DFT results

[r2SCAN+rVV10] YBaLiO3 in Cmcm: theoretical density = 5.38 g/cc, energy above the convex hull of competing phases = -11 meV atom⁻¹, cohesion energy = 5.90 eV atom⁻¹
[DFT-r2SCAN] Cd2MgTe3 (101) in Cc: surface energy γ = 0.31 J/m²
[DFT-r2SCAN] barite-type KClO4 (001): surface energy γ = 0.15 J/m²
[r2SCAN+rVV10] TmTaO4 in P2/c, (010) surface (remark: 4f levels left out): χ (semilocal DFT) = 3.50 eV, ionisation energy I at the semilocal level = 8.08 eV